Calculated properties

At the PBE0-D3(BJ)/SMD//B3LYP-D4 level, Si-Ge scission by HF with HCl (aqueous, SiGe modeled as the cluster Si(GeH3)(OH)2-GeH3) (associative mechanism, 3 additional explicit waters, preformed etchant complex at 1 mol/L) (remark: this method missed its lab check; in ωB97M-V/SMD it lies below a neighboring minimum, so is no barrier from that side) shows a Gibbs energy of the third transition state relative to the separated reactants (2 H transfers, 25 °C) of 54.8 kJ/mol.